α-quartz SiO2 [P3221], C on Si's site next to interstitial F, net spin 0 μB at charge +1 and 1 μB at charge 0; DD-r2SCAN (remark: the same atoms are lower as another defect; a lower electronic state was found; it has rearranged away from the named sites; such barriers missed their lab check, and real ones can be far lower); Marcus capture barrier (electron capture at charge +1) 0.08 eV; Marcus capture barrier (hole capture at charge 0) 0.01 eV
cubic diamond (C), Be_C–O_C center, total spin moment of 0 μB in the 0 charge state and 1 μB in the -1 charge state; r²SCAN (remark: other motions may carry the capture; the carrier changes its orbital on the way; such barriers missed their lab check, and real ones can be far lower); Marcus capture barrier (electron capture at charge 0) 0.93 eV; Marcus capture barrier (hole capture at charge -1) 0.21 eV